{"formula": "a-HfO2 slab with 6.7 surface OH per nm²", "case": "(cyclopentadienyl)tris(dimethylamido)hafnium adsorbed on a full inhibitor layer of CF3COOH (bound by CF3COOH + OH* → C2O2F3* + H2O; 4.2 per nm²), less one molecule per cell,, lateral cell area: 1.19 nm²", "xc": "r²SCAN+rVV10", "remark": "not checked against measurements; one patch of a glass that a learned potential made", "molecular adsorption energy (negative if bound) [eV]": -0.96}
{"formula": "bare Cu(111)", "case": "reaction Ru(EtCp)(dmpd) → C14H19Ru* + H* (by C-H scission; Ru(EtCp)(dmpd) = (2,4-dimethylpentadienyl)(ethylcyclopentadienyl)ruthenium) at a full inhibitor layer of 3-hexyne (bound by hexyne → C6H9* + ½ H2; 2.7 per nm²), 1.48 nm² cell", "xc": "r²SCAN+rVV10", "remark": "an unconfirmed saddle; the inhibitors move aside, over an unknown barrier", "reacting C···H separation at the transition state [Å]": 2.05, "reacting H···Cu separation at the transition state [Å]": 1.74, "reacting C···Cu separation at the transition state [Å]": 3.36}
{"formula": "pristine (100) surface of TiN", "case": "reaction RuCpEt(CO)2 → Ru(C5H5)Et(CO)* + CO* (RuCpEt(CO)2 = dicarbonyl(cyclopentadienyl)(ethyl)ruthenium) at a full inhibitor layer of aniline (bound by aniline → C6H6N* + ½ H2; 4.5 per nm²), less one molecule per cell,, lateral cell area: 1.78 nm²", "xc": "r²SCAN+rVV10", "remark": "not checked against measurements; from a constrained structure, not a true saddle", "apparent barrier (transition state vs. separated reactants) [eV]": 1.35, "surface reaction barrier starting from the adsorbed state [eV]": 2.23, "change in transition-state energy due to the inhibitor (inhibited − uninhibited, most favorable site on each) [eV]": 1.96}
{"formula": "amorphous SiO2 with 4.1 OH per nm²", "case": "reaction O-H* + Y(MeCp)3 → O-Y(MeCp)2* + MeCpH (Y(MeCp)3 = tris(methylcyclopentadienyl)yttrium), 1.45 nm² cell", "xc": "ωB97M-V//r²SCAN+rVV10", "remark": "r2SCAN+rVV10 missed its lab check on barriers; one patch of a glass that a learned potential made; the slab has a lower form", "surface reaction barrier starting from the adsorbed state [eV]": 0.81, "apparent barrier (transition state vs. separated reactants) [eV]": -0.73}
{"formula": "a-Al2O3 slab with 7.2 surface OH per nm²", "case": "reaction [C6H5N]H* + InCp → [C6H5N]In* + CpH (InCp = (cyclopentadienyl)indium) at a full inhibitor layer of aniline (bound by aniline + OH* → C6H6N* + H2O; 4.5 per nm²), 1.11 nm² slab cell, gas phase at 10 Pa", "xc": "transition-state theory on HSE06-D3(BJ)//r²SCAN+rVV10", "remark": "not checked against measurements; from a constrained structure, not a true saddle; one patch of a glass that a learned potential made; the final products' energy is unknown; the slab has a lower form; with estimated vibrations", "log₁₀ of the net reaction rate per surface site (s⁻¹) at 150 °C, side reactions ignored": -40.3, "log₁₀ of the net reaction rate per surface site (s⁻¹) at 250 °C, side reactions ignored": -32.6, "log₁₀ of the net reaction rate per surface site (s⁻¹) at 350 °C, side reactions ignored": -27.3}
{"formula": "clean W(110)", "case": "reaction Ru(EtCp)2 → C14H17Ru* + H* (by C-H scission; Ru(EtCp)2 = bis(ethylcyclopentadienyl)ruthenium) at a full inhibitor layer of butanethiol (bound by BuSH → C4H9S* + ½ H2; 6.1 per nm²), 1.48 nm² slab cell, gas phase at 10 Pa", "xc": "transition-state theory on optB88-vdW//r²SCAN+rVV10", "remark": "not checked against measurements; from a constrained structure, not a true saddle; the final products' energy is unknown; with estimated vibrations", "log₁₀ of the net reaction rate per surface site (s⁻¹) at 150 °C, side reactions ignored": -65.2, "log₁₀ of the net reaction rate per surface site (s⁻¹) at 250 °C, side reactions ignored": -53.1, "log₁₀ of the net reaction rate per surface site (s⁻¹) at 350 °C, side reactions ignored": -44.8}
{"formula": "ruthenium (0001) surface with an ordered (2×2) oxygen adlayer in hcp hollows at 1/4 monolayer coverage", "case": "HfCl4 adsorbed on a full inhibitor layer of butanethiol (bound by BuSH → C4H9S* + ½ H2; 5.7 per nm²), 1.76 nm² slab cell, gas phase at 10 Pa", "xc": "transition-state theory on rev-vdW-DF2//r²SCAN+rVV10", "remark": "not checked against measurements; with estimated vibrations", "log10 θeq of the intact molecule at 250 °C, neglecting reactions": -10.7}
{"formula": "hydroxylated hexagonal La2O3(0001), with 10.0 OH per nm²", "case": "MoO2Cl2 adsorbed on a full inhibitor layer of butanethiol (bound by BuSH + OH* → C4H9S* + H2O; 5.8 per nm²), less one molecule per cell,, 1.20 nm² cell", "xc": "optB88-vdW//r²SCAN+rVV10", "remark": "not checked against measurements; the slab has a lower form; the surface has many forms, and lower ones may exist", "molecular adsorption energy (negative if bound) [eV]": -0.71}
{"formula": "OH-covered wurtzite CoO(0001) (5.7 bridging OH/nm²) as a model for the native oxide on Co", "case": "reaction O-H* + MoO2Cl2 → O-MoO2Cl* + HCl at a full inhibitor layer of aniline (bound by aniline + OH* → C6H6N* + H2O; 3.6 per nm²), less one molecule per cell,, lateral cell area: 1.40 nm²", "xc": "HSE06-D3(BJ)//r²SCAN+rVV10", "remark": "not checked against measurements; the reference layer relaxed to a lower form", "apparent barrier (transition state vs. separated reactants) [eV]": -0.90, "surface reaction barrier starting from the adsorbed state [eV]": 1.27, "change in transition-state energy due to the inhibitor (inhibited − uninhibited, most favorable site on each) [eV]": 0.62, "ΔEr for forming the adsorbed products from the non-interacting reactants [eV]": -1.24, "ΔE, separated reactants → separated products [eV]": -0.80}
{"formula": "β-Si3N4(0001) with 6.0 OH and 6.0 NH per nm², carrying the product of O-H* + Ru(dmpd)2 → O-Ru(dmpd)* + Hdmpd", "case": "reaction Ru(dmpd)* + H2 → RuH(dmpd)* + H* (with that H on an atom that held the fragment), 1.50 nm² slab cell, gas phase at 10 Pa", "xc": "transition-state theory on r²SCAN+rVV10", "remark": "not checked against measurements; the precursor's own reaction is doubtful; the product can fall back, so it assumes a further step that takes 1 s; the slab has a lower form", "log₁₀ of the net reaction rate per surface site (s⁻¹) at 150 °C, side reactions ignored": -12.6, "log₁₀ of the net reaction rate per surface site (s⁻¹) at 250 °C, side reactions ignored": -12.3, "log₁₀ of the net reaction rate per surface site (s⁻¹) at 350 °C, side reactions ignored": -12.1, "log₁₀ of the net reaction rate per surface site (s⁻¹) at 450 °C, side reactions ignored": -11.9}
{"formula": "Cu2O(100) with 5.6 bridging OH/nm² (model of native copper oxide)", "case": "reaction O-H* + HfCl4 → O-HfCl3* + HCl at a full inhibitor layer of acetylacetone (enol) (bound by Hacac + OH* → C5H7O2* + H2O; 2.8 per nm²), less one molecule per cell,, lateral cell area: 1.43 nm²", "xc": "HSE06-D3(BJ)//r²SCAN+rVV10", "remark": "not checked against measurements; the inhibitors move aside, over an unknown barrier", "apparent barrier (transition state vs. separated reactants) [eV]": -0.89, "surface reaction barrier starting from the adsorbed state [eV]": 1.28, "change in transition-state energy due to the inhibitor (inhibited − uninhibited, most favorable site on each) [eV]": 0.04, "ΔEr for forming the adsorbed products from the non-interacting reactants [eV]": -1.16, "ΔE, separated reactants → separated products [eV]": -1.05}
{"formula": "H-terminated Si(110) (one H per top-layer Si atom)", "case": "tricarbonyl(2,3-dimethylbutadiene)ruthenium adsorbed, lateral cell area: 1.25 nm²", "xc": "ωB97M-V//r²SCAN+rVV10", "remark": "not checked against measurements", "molecular adsorption energy (negative if bound) [eV]": -0.55}
{"formula": "Mo(110), with half a layer of O in threefold hollows (2×1)", "case": "reaction Ru(EtCp)2 → C14H17Ru* + H* (by C-H scission, on the surface's metal atoms; Ru(EtCp)2 = bis(ethylcyclopentadienyl)ruthenium), 1.12 nm² cell", "xc": "r²SCAN+rVV10", "remark": "this method missed its lab check on barriers", "surface reaction barrier starting from the adsorbed state [eV]": 0.71, "apparent barrier (transition state vs. separated reactants) [eV]": -0.43}
{"formula": "Mo native oxide, modeled as a-MoO3 with 4.1 OH/nm²", "case": "tricarbonyl(trimethylenemethane)ruthenium adsorbed on a full inhibitor layer of aniline (bound by aniline + OH* → C6H6N* + H2O; 2.7 per nm²), lateral cell area: 1.46 nm²", "xc": "r²SCAN+rVV10", "remark": "not checked against measurements; one patch of a glass that a learned potential made", "molecular adsorption energy (negative if bound) [eV]": -0.78}
{"formula": "bare Pt(111)", "case": "reaction C2H3O2* + H2 → AcOH + H* at a full inhibitor layer of acetic acid (bound by AcOH → C2H3O2* + ½ H2; 7.2 per nm²), 1.67 nm² cell, gas at 10 Pa", "xc": "transition-state theory on r²SCAN+rVV10", "remark": "this method missed its lab check on layers' densities and losses; a bond of the adsorbed molecule is much longer than in the gas", "log₁₀ of the net reaction rate per surface site (s⁻¹) at 150 °C, side reactions ignored": 1.1, "log₁₀ of the net reaction rate per surface site (s⁻¹) at 250 °C, side reactions ignored": 1.4, "log₁₀ of the net reaction rate per surface site (s⁻¹) at 350 °C, side reactions ignored": 1.7, "log₁₀ of the net reaction rate per surface site (s⁻¹) at 450 °C, side reactions ignored": 1.9}
{"formula": "Si0.5Ge0.5(100) with OH on the Si end and H on the Ge end of each dimer, placed on alternate sides of the row", "case": "reaction O-H* + MoCl5 → O-MoCl4* + HCl, lateral cell area: 1.22 nm²", "xc": "HSE06-D3(BJ)//r²SCAN+rVV10", "remark": "not checked against measurements; one random arrangement of the alloy", "ΔEr for forming the adsorbed products from the non-interacting reactants [eV]": -1.38, "ΔE, separated reactants → separated products [eV]": -1.08, "byproduct desorption energy, E_des [eV]": 0.30}